Computed values

Crystal & Symmetry & Functional & Mean K Bader volume [Å^3] & Mean Sc Bader volume [Å^3] & Mean Pu Bader volume [Å^3] & Mean S Bader volume [Å^3] \\
\hline
K4ScPu3S8 & R-3m & r2SCAN+rVV10 & 20.8 & 10.7 & 20.6 & 32.0 \\